{"compound": "LiGe", "space_group": "I4mm", "method": "DFT-r2SCAN", "formation enthalpy [eV per atom]": -0.1}
{"compound": "kalicinite (KHCO₃)", "experiment": "formation enthalpy -963 kJ/mol (298 K)", "method": "r2SCAN+rVV10", "formation enthalpy [eV per atom]": -1.7}
{"compound": "ScAl₂Si₂", "space_group": "P3̄m1", "method": "DFT-r2SCAN", "formation enthalpy [eV per atom]": -0.3}
{"compound": "NaBiO3", "space_group": "Cmcm", "method": "DFT-r2SCAN", "formation enthalpy [eV per atom]": -1.2}
{"compound": "Pr3Ga5O12", "space_group": "Ia-3d", "method": "DFT-r2SCAN", "formation enthalpy [eV per atom]": -2.7}
{"compound": "K₅BiMoO₄", "space_group": "P1̄", "method": "DFT-r2SCAN", "formation enthalpy [eV per atom]": -1.6}
{"compound": "ScNiAl₂", "space_group": "Cmcm", "method": "DFT-r2SCAN", "formation enthalpy [eV per atom]": -0.7}
{"compound": "ZrCl4", "space_group": "I41/amd", "experiment": "ZrCl4 (P2/c): formation enthalpy -980.52 kJ/mol (polycrystal, 298.15 K, chlorination calorimetry)", "method": "r2SCAN+rVV10", "formation enthalpy [eV per atom]": -2.1}
{"compound": "WOCl₄", "space_group": "I4", "experiment": "formation enthalpy -671 kJ/mol (298 K)", "method": "rev-vdW-DF2", "formation enthalpy [eV per atom]": -1.4}
{"compound": "K₂CoH₅", "space_group": "P4/mmm", "method": "DFT-PBE", "formation enthalpy [eV per atom]": -0.1}
{"compound": "CsBOS", "space_group": "R3m", "method": "r2SCAN+rVV10", "formation enthalpy [eV per atom]": -1.8}
{"compound": "Na₂BrCl₅", "space_group": "R3̄m", "method": "r2SCAN+rVV10", "formation enthalpy [eV per atom]": -1.0}
{"compound": "Tm₂Cd₅Zn₂", "space_group": "C2/m", "method": "DFT-r2SCAN", "formation enthalpy [eV per atom]": -0.3}
{"compound": "Pb2TiSnO6", "space_group": "I4mm", "method": "DFT-HSE06", "formation enthalpy [eV per atom]": -1.8}
{"compound": "GeNbTe", "space_group": "Immm", "method": "DFT-r2SCAN", "formation enthalpy [eV per atom]": -0.4}
{"compound": "CeZr2O6", "space_group": "Immm", "method": "r2SCAN+rVV10", "formation enthalpy [eV per atom]": -3.7}
{"compound": "Sc2GeB2", "space_group": "Cmmm", "method": "DFT-r2SCAN", "formation enthalpy [eV per atom]": -0.7}
{"compound": "TaO₂F", "space_group": "Pmma", "method": "r2SCAN+rVV10", "formation enthalpy [eV per atom]": -3.3}
{"compound": "Li₂SO₄", "space_group": "I4/m", "experiment": "Li2SO4 (P21/c): formation enthalpy -1436.4 kJ/mol (298.15 K, solution calorimetry)", "method": "r2SCAN+rVV10", "formation enthalpy [eV per atom]": -2.0}
{"compound": "AcNbO₄", "space_group": "I4₁/a", "method": "r2SCAN+rVV10", "formation enthalpy [eV per atom]": -3.5}
{"compound": "Na2ZnS2", "space_group": "Ibam", "method": "DFT-HSE06", "formation enthalpy [eV per atom]": -1.1}
{"compound": "CsSnI₂Cl", "space_group": "Pnma", "method": "r2SCAN+rVV10", "formation enthalpy [eV per atom]": -1.3}
{"compound": "Zr₂Se₃S₃", "space_group": "Pm", "method": "HSE06+D3", "formation enthalpy [eV per atom]": -1.3}
{"compound": "Pb₂BiOF₅", "space_group": "Imm2", "method": "DFT-PBEsol", "formation enthalpy [eV per atom]": -2.1}